DFT results

compound, symmetry, theory, formation energy [eV per atom]
SrCa3Mn8O16, Pmn21, r2SCAN+U, -2.40
Pt2AgP, Cmcm, r²SCAN, -0.19
Ru2NbO6, C2/m, r²SCAN, -1.78
half-Heusler TiNiGe, -, r2SCAN+rVV10, -0.76